With optB86b-vdW, we obtain for TaVC₂ [P4/mmm] a bulk elastic modulus of 317 GPa.
With PET-MAD-S 1.6+D3(BJ) (machine-learned potential), we obtain for Hg₃S₂Se [R3] a bulk elastic modulus of 53 GPa.
Calculations on In2SeS [R3m] with LDA yield a bulk elastic modulus of 32 GPa.
With PET-OMat-S (machine-learned potential), we obtain for InGa₄P₂Sb₃ [R3m] a bulk elastic modulus of 51 GPa.
With SevenNet-l3i5 (machine-learned potential), we obtain for Mn₂FeO₃ [P-3m1] a bulk elastic modulus of 181 GPa.
With rVV10, we obtain for W₂MoO₆ [P3m1] a bulk elastic modulus of 110 GPa.
In the lab, YSb (Fm-3m) shows a bulk modulus of 66 GPa (NaCl type). With PBE, we obtain for rock-salt YSb [Fm-3m] a bulk elastic modulus of 61 GPa.
Measurements on GaAs (zincblende, F-43m) find a bulk modulus of 78.4 GPa. With BLYP, we obtain for wurtzite GaAs [P6₃mc] a bulk elastic modulus of 51 GPa.
With MACE-MPA-0 (machine-learned potential), we obtain for FePtNi₆ [Fm-3m] a bulk elastic modulus of 216 GPa.
With SevenNet-l3i5 (machine-learned potential), we obtain for Sr₂NbSnO₆ [C2/m] a bulk elastic modulus of 121 GPa.
With MACE-MPA-0 (machine-learned potential), we obtain for HfVN₂ [P4/mmm] a bulk elastic modulus of 239 GPa.
With PBE, we obtain for YAlN₂ [R3m] a bulk elastic modulus of 126 GPa.